- Si(100)-(2×1), with one F on each dimer atom, C atom (in C2H4O2; bonded to 3 H and C) of reacted acetic acid (inserted into a surface Si-Si bond), coverage 0.85 per nm²: r²SCAN on r²SCAN+rVV10 geometries (remark: other products may be lower) ground-state Bader charge of C 0.09 e, final-state Bader charge of C, including the core-hole charge -1.14 e, number of electrons gained by the adsorbate on core-hole formation from Bader analysis, which overestimates the charge transfer 0.22
- surface-hydroxylated m-HfO$_{2}$($\bar{1}$11) (2.3 OH_t and 2.3 OH_br per nm²), C atom (bonded to O and Co) of intact adsorbed CoCp(CO)2, surface coverage 0.76 nm⁻²: r²SCAN on r²SCAN+rVV10 geometries (remark: a bond of the surface opens; less sure, as electrons probably drifted into a level that the hole pulls down) final-state Bader charge of C, including the core-hole charge 0.25 e, number of electrons gained by the adsorbate on core-hole formation from Bader analysis, which overestimates the charge transfer 0.25
- bare RuAl(110), C atom (in C4F3; bonded to C, and to 2 Ru and Al of the surface) of reacted hexafluorobutadiene (split into 3 × F (on Al and Ru) and C4F3 (on Al and Ru)), coverage 1.00 per nm²: r²SCAN on r²SCAN+rVV10 geometries (remark: other products may be lower) ground-state Bader charge of C -0.62 e, final-state Bader charge of C, including the core-hole charge -1.23 e, number of electrons gained by the adsorbate on core-hole formation from Bader analysis, which overestimates the charge transfer 1.07
- 4H-silicon carbide (#186), fluorine–phosphorus defect pair (F$_{\mathrm{C}}$–P$_{\mathrm{Si}}$), 4H polytype, charge 0, on the Si site with 4 C at 1.89 to 1.90 Å and the C site with 4 Si at 1.89 Å: r2SCAN net atomic charge from Bader analysis for one C atom 2.3 Å from the center of the defect -2.43 e, net atomic charge from Bader analysis for one Si atom 2.3 Å from the center of the defect 2.25 e, partial charge q from Bader analysis of one Si atom 2.5 Å away from the defect center, the lower in signed value of 2 types there 1.90 e, Bader charge of one Si atom 2.5 Å from the defect center (higher value of the 2 types at that distance) 2.86 e, net atomic charge from Bader analysis for one C atom 2.5 Å from the center of the defect -2.46 e, net atomic charge from Bader analysis for one C atom 2.8 Å from the center of the defect -2.47 e